Simulation summary

Crystal; System; Functional; Remark; Result
gaseous ReCl4; name: rhenium tetrachloride; binary-encounter-Bethe (BEB) theory on G0W0 levels//ωB97X-D3(BJ); not checked against measurements; "Maxwellian EII rate coefficient at kT_e = 2 eV 4.4e-16 m³/s; Maxwellian EII rate coefficient at kT_e = 3 eV 3.8e-15 m³/s; Maxwellian EII rate coefficient at kT_e = 5 eV 2.6e-14 m³/s; Maxwellian EII rate coefficient at kT_e = 10 eV 1.4e-13 m³/s"
Pt monomer at an A step (square microfacet) on Ru(0001); -; RPBE; the same calculation in r2SCAN+rVV10 missed its lab check on metal adatoms; adsorption energy at the base of the step, with respect to an isolated atom (negative means binding) -5.545 eV